First-principles data

intermetallic Zr4RhPd in No. 65 by r²SCAN → bulk modulus K 136 GPa